Calculated properties

| Crystal | Symmetry | System | Functional | Remark | Result |
|---|---|---|---|---|---|
| Al1 Pd5 Sc2 | No. 55 | neutral N$_\text{i}$, 32-atom cell | OFR2 | - | density of states within about 0.4 eV of the Fermi level 0.400 states/eV per atom |
| Cr8 Ru1 | No. 139 | - | DFT-r2SCAN | - | density of states within about 0.4 eV of the Fermi level 0.864 states/eV per atom |
| Ca1 Ge1 Pd1 Zn2 | No. 5 | Al$_\text{Zn}$ (5-fold site), 1 in 10 | SOGGA | - | density of states within about 0.4 eV of the Fermi level 0.466 states/eV per atom |
| Al2 Y8 Zn1 | No. 12 | - | HISS | - | density of states within about 0.4 eV of the Fermi level 0.731 states/eV per atom |
| MnFe14Co | Cmmm | neutral Fe vacancy (site 3 of 6), 32-atom cell | N12 | - | density of states within about 0.4 eV of the Fermi level 1.108 states/eV per atom; spin polarisation near the Fermi level 21.02 %; net spin moment of the cell 63.91 μB; largest spin moment on one atom 2.251 μB |
| Mo1 Se8 Ta2 W1 | No. 1 | S$_\text{Se}$ (site 7 of 8), 1 in 16 | rVV10 | - | density of states within about 0.4 eV of the Fermi level 0.513 states/eV per atom |
| Ca1 Ir1 La1 | No. 62 | Hf$_\text{Ca}$, 1 in 8 | DFT-PBEsol | - | density of states within about 0.4 eV of the Fermi level 0.705 states/eV per atom |
| Al1 Au1 Ca1 | No. 129 | - | DFT-r2SCAN | - | density of states within about 0.4 eV of the Fermi level 0.426 states/eV per atom |
| Co1 Ni1 Zn1 Zr1 | No. 216 | neutral Ni$_\text{Co}$, 32-atom cell | DFT-HSE06 | doubtful: the cells may be in different spin or electronic states, so their differences needn't come from the stated change | density of states within about 0.4 eV of the Fermi level 0.320 states/eV per atom; net spin moment of the cell 9.058 μB |
| CaLa2SnN | P2/m | - | r2SCAN+D3(BJ)-ATM | - | density of states within about 0.4 eV of the Fermi level 0.447 states/eV per atom |
| indium monotelluride (InTe) | No. 225 | - | r2SCAN+D4 | - | density of states within about 0.4 eV of the Fermi level 0.433 states/eV per atom |
| Bi2 Hf4 P1 Sb1 | No. 164 | - | DFT-PBEsol | - | density of states within about 0.4 eV of the Fermi level 0.307 states/eV per atom |